First-principles data

r2SCAN+rVV10 predicts that orthorhombic BaCdSe2 (Pnma, #62) has a G-modulus of 21 GPa and a Young's modulus E of 53 GPa.